Calculated properties

| Formula | Case | Functional | Remark | Result |
|---|---|---|---|---|
| amorphous InGaZnO$_4$ with a low mass density of 4.75 g cm⁻³ | Zn atom (bonded to 4 O; 3.15 Å from the defect) at an O vacancy holding one H (charge +1; as H on metal; the missing O was bonded to 1 In and 3 Zn; nearest metals Zn at 1.9 Å, In at 1.9 Å, Zn at 2.0 Å, Zn at 3.1 Å and Zn at 3.2 Å) | r2SCAN meta-GGA | such values missed their lab check; a learned potential made the glass | ⁶⁷Zn quadrupole coupling constant (C_Q) -8.2 MHz; electric field gradient asymmetry parameter 0.65 |
| amorphous In-Ga-Zn oxide (In:Ga:Zn = 3:1:2) | Zn atom (bonded to 4 O; to 5 O without the defect; 2.63 Å from the defect) at an O vacancy (charge +2; the missing O was bonded to 1 In, 1 Ga and 2 Zn; nearest metals Zn at 2.6 Å, Zn at 2.9 Å, Ga at 3.1 Å, In at 3.1 Å and In at 3.4 Å) | r2SCAN meta-GGA | such values missed their lab check; a learned potential made the glass; includes a lasting rearrangement of the glass | ⁶⁷Zn quadrupole coupling constant (C_Q) 15.1 MHz; electric field gradient asymmetry parameter 0.76 |
| In-Ga-Zn oxide (amorphous, 2:1:2 metal atomic ratio) | Zn atom (bonded to 4 O; 3.31 Å from the defect) at an O vacancy holding two H (charge 0; as two H on metals; the missing O was bonded to 3 In and 1 Ga; nearest metals Ga at 1.9 Å, In at 2.3 Å, In at 2.6 Å, In at 2.6 Å and Ga at 3.3 Å) | HSE06 on r2SCAN geometries | such values missed their lab check; a learned potential made the glass; the sign means little, as η is near 1 | ⁶⁷Zn quadrupole coupling constant (C_Q) -18.9 MHz |